Task: estimate the harmonic transition-state theory on optB88-vdW//rev-vdW-DF2 result for the surface reaction CH3C(CH)O_ads → CH3CCH_ads + O_ads on single-crystal Ir(100) (remark: the same calculation in rev-vdW-DF2 missed its lab check on barriers).
Answer: log10 of the forward rate constant in s⁻¹ (200 °C) 3.6, log10 of the forward rate constant in s⁻¹ (300 °C) 5.2, log10 of the forward rate constant in s⁻¹ (400 °C) 6.4 and log10 of the backward rate constant in s⁻¹ (300 °C, per site at unit coverages) 1.6

Q: What does harmonic transition-state theory on r2SCAN+rVV10//rev-vdW-DF2 give for the reaction Ru(Me-amd)2(CO)2* → Ru(Me-amd)(CO)2* + Me-amd* on Ru(10-15) precovered with 5.9 NH per nm² (1.69 nm² cell, Me-amd: N,N'-dimethylacetamidinate) (remark: the same calculation in rev-vdW-DF2 missed its lab check on clean surfaces' barriers; the layer rearranges into a higher form than its reference, and a lower one may exist; the search may have missed a lower arrangement of the layer; may be too fast, as any rise to the separated fragments isn't counted)?
A: The log10 of the forward rate constant in s⁻¹ (200 °C) is 8.9, the log10 of the forward rate constant in s⁻¹ (300 °C) is 9.6, the log10 of the forward rate constant in s⁻¹ (400 °C) is 10.0 and the log10 of the reaction probability per collision from the gas (300 °C, if the layer doesn't block it) is 0.0.

Task: estimate the harmonic transition-state theory on RPBE//rev-vdW-DF2 result for (CH3)3CNH2* → (CH3)3CNH* + H* on Mo(110) precovered with 5.3 I/nm² (1.12 nm² cell) (remark: the layer rearranges into a higher form than its reference, and a lower one may exist; may be too fast, as any rise to the separated fragments isn't counted; the reactant is unbound in this method, so this means little).
Answer: log10 of the forward rate constant in s⁻¹ (200 °C) 2.7, log10 of the forward rate constant in s⁻¹ (300 °C) 4.5 and log10 of the forward rate constant in s⁻¹ (400 °C) 5.8

Task: estimate the harmonic transition-state theory on optB88-vdW//rev-vdW-DF2 result for Rh(CH2CHCH2)(CO)2* dissociation into Rh(CH2CHCH2)(CO)* and CO* on O-precovered Rh(111) (7.9 O/nm²) (1.01 nm² cell) (remark: the same calculation in rev-vdW-DF2 missed its lab check on clean surfaces' barriers; the layer rearranges into a higher form than its reference, and a lower one may exist; the saddle has no imaginary mode on a rigid slab; the search may have missed a lower arrangement of the layer; may be too fast, as any rise to the separated fragments isn't counted).
Answer: log10 of the forward rate constant in s⁻¹ (200 °C) 7.5, log10 of the forward rate constant in s⁻¹ (300 °C) 8.5 and log10 of the forward rate constant in s⁻¹ (400 °C) 9.2